crystal  symmetry  theory  density of states within about 0.4 eV of the Fermi energy [states/eV per atom]
cadmium oxide CdO  Fm-3m  DFT-PBE  0.044
intermetallic Ni3Al4  R-3m  PW91  0.612
Ti3Mo3Al2C4  P3m1  AM05  0.416
TaSiC2  R3m  optB88-vdW  0.338